Simulation summary

We ran r²SCAN+rVV10 on W₂SrBaO₈ (100) (I-4m2) (11.8 Å thin film) (remark: doubtful: it includes the strain energy of another functional's geometry) and found that its surface energy is 0.42 J/m2. When Th₂Ge (101) (I4/mcm) (9.3 Å thin film) is calculated with DFT-r2SCAN, the surface energy is 1.34 J/m2. When Zn₆La₂Ge₃ (10-10) (P-62m) (6.6 Å thin film) is calculated with DFT-r2SCAN, the surface energy is 1.05 J/m2. When the (10-11) surface of hexagonal FeGe (P6/mmm) (4.8 Å film) is calculated with PBEsol+SOC, the surface energy is 1.72 J/m2. We ran DFT-HSE06 on ZnCaBa (110) (P4/nmm) (8.1 Å thin film) (remark: doubtful: it includes the strain energy of another functional's geometry) and found that its surface energy is 0.42 J/m2. When the (101) surface of CaZn (Pm-3m) (10.2 Å film) is calculated with DFT-r2SCAN, the surface energy is 0.71 J/m2. When Ga₄InAs₅ (100) (I-4m2) (8.1 Å thin film) is calculated with DFT-r2SCAN, the surface energy is 0.66 J/m2. When Al₂Hf₆N (111) (Fm-3m) (15.0 Å thin film) is calculated with DFT-PBEsol, the surface energy is 2.03 J/m2. When AlAu₂Hf (10-10) (P6₃/mmc) (7.6 Å thin film) is calculated with DFT-PBEsol, the surface energy is 1.84 J/m2. We ran DFT-PBEsol on YGe (100) (Pnma) (15.8 Å thin film) and found that its surface energy is 1.69 J/m2. We ran DFT-r2SCAN on SnAg₂Se₂Te (010) (Cmc2₁) (11.3 Å thin film) and found that its surface energy is 0.21 J/m2. We ran DFT-r2SCAN on the (110) surface of Ag2Cu7 (Immm) (6.3 Å film) and found that its surface energy is 1.34 J/m2. We ran r²SCAN+D3(BJ) on Zn₂AuLa₈ (110) (C2/m) (10.0 Å thin film) and found that its surface energy is 1.06 J/m2. We ran DFT-r2SCAN on the (10-10) surface of HfN (P63/mmc) (10.8 Å film) and found that its surface energy is 2.25 J/m2. When NiSrSi₂ (11-20) (R3m) (5.8 Å thin film) is calculated with PET-OMat-S (machine-learned potential), the surface energy is 0.82 J/m2. When the (110) surface of CsPSSe2 (Immm) (11.4 Å film) is calculated with r²SCAN+SOC (remark: doubtful: it includes the strain energy of another functional's geometry), the surface energy is 0.08 J/m2. When wurtzite LiBr (10-10) (14.3 Å thin film) is calculated with r²SCAN+rVV10 (remark: doubtful: it includes the strain energy of another functional's geometry), the surface energy is 0.27 J/m2. We ran r²SCAN+rVV10 on TiTl₂LiCl₆ (10-10) (R-3) (6.0 Å thin film) (remark: doubtful: it includes the strain energy of another functional's geometry) and found that its surface energy is 0.33 J/m2. When Au₃Zr (100) (Pmmn) (9.6 Å thin film) is calculated with HISS+SOC (remark: doubtful: it includes the strain energy of another functional's geometry), the surface energy is 1.53 J/m2. We ran DFT-r2SCAN on Co₄ZrHf₅ (110) (P4/mmm) (8.9 Å thin film) and found that its surface energy is 2.04 J/m2. When NiZrHf₂ (001) (Pnma) (8.6 Å thin film) is calculated with DFT-r2SCAN, the surface energy is 2.06 J/m2. When InPtMg (110) (F-43m) (11.1 Å thin film) is calculated with DFT-HSE06 (remark: doubtful: it includes the strain energy of another functional's geometry), the surface energy is 0.94 J/m2. When the (010) surface of MgZn2Te3 (Cc) (13.2 Å film) is calculated with DFT-r2SCAN, the surface energy is 0.35 J/m2. When Mo₆W₅Ta (001) (Immm) (20.1 Å thin film) is calculated with EAM (force field), the surface energy is 2.38 J/m2. When Sn₂MoO₆ (001) (P4₂/mnm) (19.4 Å thin film) is calculated with DFT-r2SCAN, the surface energy is 0.61 J/m2. When the (010) surface of NiSn2 (Pnma) (8.0 Å film) is calculated with r²SCAN+rVV10, the surface energy is 1.06 J/m2. We ran DFT (LDA) on CdPb₂S₃ (001) (Cmcm) (11.7 Å thin film) (remark: doubtful: it includes the strain energy of another functional's geometry) and found that its surface energy is 0.24 J/m2. When Al₃Cr₂ (001) (P4₁32) (12.9 Å thin film) is calculated with PET-OMat-S (machine-learned potential), the surface energy is 1.75 J/m2. When W₃B₂ (101) (P4/mbm) (5.6 Å thin film) is calculated with DFT-PBEsol, the surface energy is 3.64 J/m2. We ran HSEsol on Ru₂SrO₆ (10-11) (P-31m) (13.5 Å thin film) (remark: doubtful: it includes the strain energy of another functional's geometry) and found that its surface energy is 0.34 J/m2. We ran r²SCAN+rVV10 on PtNa₂S₂ (100) (Cmc2₁) (3.6 Å thin film) and found that its surface energy is 0.82 J/m2. When SnPb₃S₄ (010) (P2₁/m) (8.3 Å thin film) is calculated with PET-MAD-S 1.6 (machine-learned potential), the surface energy is 0.21 J/m2.